Simulation summary

We ran r²SCAN+rVV10 on AsBO3 (P2_1/c, monoclinic) and found that its electric field gradient V_zz at B is 2.57 ×10²¹ V/m², its B quadrupolar asymmetry parameter η_Q is 0.09, its B quadrupolar coupling constant C_Q (absolute value) is 2.52 MHz, its frequency of the uppermost B NQR line is 1.26 MHz, its electric field gradient V_zz at As is -28.1 ×10²¹ V/m² and its As quadrupolar asymmetry parameter η_Q is 0.10.